Simulation summary

Be₂SnGeAs₄ in I4̄ ((001) plane strained biaxially by +1%) was studied in WC, where its E_strained − E_unstrained equals 1.544 meV/atom and its average in-plane stress (tensile positive) equals 1.224 GPa.
Within r2SCAN, BaCuGa₃ intermetallic in I4mm is found to have a formation enthalpy of -0.39 eV per atom.
Nb₂Ti₂GeSi in P4mm was studied in HSE06, where its calculated bandgap equals 0.00 eV.
Within RPA@r²SCAN, ZrNbAl₄ intermetallic in P6/mmm (remark: doubtful: the cell and its end members may not have kept one structure) is found to have a ΔH_mix relative to NbAl₂ (P6/mmm) and ZrAl₂ (P6/mmm) of 35.11 meV/atom.